Computed values

compound	space group	case	functional	remark	result	expt.
Pt2GeSi	Pmc21	+3% biaxial strain in the (001) plane, other dimensions held	PW91	-	DOS near E_F (about ±0.2 eV) 0.283 states/eV per atom	-
TiCrO2Cl2	Pmm2	-	rVV10	-	net magnetization 0.67 Bohr magnetons per atom	-
PbZnSTe	R3m	-	GGA-PBEsol	-	volume 25.0 A^3/atom	-
Sb2Se3	Pnma	-1.5% biaxial strain in the (100) plane	PBE+D3(BJ)	-	unit-cell edge length a 11.86 Å; b 3.929 Å; lattice constant c 11.14 Å; theoretical density 6.145 g cm⁻³; mean nearest-neighbour (NN) spacing 2.695 Å; shortest Se–X distance (X in the first shell) 2.651 Å	Sb2Se3 (Pnma): a = 11.68 Å (300 K, on the paper's own axes); unstrained Sb2Se3 (orthorhombic, Pnma): density = 5.81 g/cm³ (298 K)
Ga2TeSe	P-6m2	-	PET-OMat-S+D3(BJ) (machine-learned potential)	-	bulk modulus B_0 29 GPa	-
Ba2SnTiO6	Fm-3m	+1% biaxial strain in the (001) plane	GGA-PBE	-	theoretical smallest valence-to-conduction band gap at the same k-point 2.596 eV	-
Ge2Sb4Se3Te5	R3m	+2.25% biaxial strain in the (0001) plane	rev-vdW-DF2	-	volume 29.7 A^3/atom	-
AlBN2	P-4m2	-3.6% biaxial strain in the (001) plane, other dimensions held	GW (G0W0 from PBEsol)	-	theoretical smallest valence-to-conduction band gap at the same k-point 4.946 eV	-
HgMgSe2	P3m1	-	GW (G0W0 from LDA)	-	theoretical smallest valence-to-conduction band gap at the same k-point 0.604 eV	-
Y2GaBAs4	Pm	-	PET-MAD-S 1.6 (machine-learned potential)	-	volume 22.4 A^3/atom	-
Co4Ir2TaW	Amm2	-	DFT-LDA	doubtful	net magnetization 0.00 Bohr magnetons per atom	-
MoO2	-	sheet, +2% biaxial strain in its plane	HSE06 hybrid DFT	-	theoretical smallest valence-to-conduction band gap at the same k-point 2.542 eV	-
B2NP	P3m1	+0.5% uniaxial strain along [1-100]	DFT-LDA	-	theoretical E_g 0.16 eV	-
MoW3	P2/m	+0.75% uniaxial strain along [100]	EAM (force field)	-	energy relative to the unstrained structure 1.029 meV per atom; σ (uniaxial, tension positive) 2.742 GPa	-
alpha-Si3N4	-	-	r2SCAN meta-GGA	-	electron effective mass m* 0.69 mₑ	Si3N4 (amorphous): electron mass = 0.5 m_e (film, approximate value)
cubic TiSrO3	Pm-3m	+2% biaxial strain in the (001) plane, other dimensions held	rigid-ion Morse (force field)	-	energy relative to the unstrained structure 10.69 meV per atom; mean in-plane stress (negative in compression) 6.713 GPa	-
GeSi5C5Sn	P3m1	+0.5% biaxial strain in the (0001) plane	GFN1-xTB (tight binding)	-	DOS near E_F (about ±0.4 eV) 0.072 states/eV per atom; energy relative to the unstrained structure 0.749 meV per atom; mean in-plane stress (negative in compression) 1.842 GPa	-
MgCd2ZnO4	P3m1	-	GGA-PBE	-	E_f -1.46 eV/atom	-
SnHfO4	P21/m	-	PBE0@PBE	-	theoretical smallest valence-to-conduction band gap at the same k-point 5.120 eV	-
Zn4SeTe3	R3m	+0.75% uniaxial strain along [0001]	GGA-PBE	-	strain averaged over the two transverse directions -0.167 %	-
Ni	Fm-3m	no spin	r2SCAN meta-GGA	doubtful: it includes the strain energy of another functional's geometry	ΔE relative to the ferromagnetic (FM) start 108.9 meV per Ni atom	-
GeSSe	P3m1	-	PET-OMAD-S+D3(BJ) (machine-learned potential)	-	E_f -0.30 eV/atom	-
ScIn2GaO6	P-6m2	-	GGA-PBE	-	unit-cell edge length a 3.422 Å; lattice constant c 12.41 Å; theoretical density 5.810 g cm⁻³; mean nearest-neighbour (NN) spacing 2.057 Å	-
delta-TaN	Fm-3m	-	WC	doubtful: it includes the strain energy of another functional's geometry	E_f -1.04 eV/atom	TaN (hexagonal): formation enthalpy = -251 kJ/mol (298 K)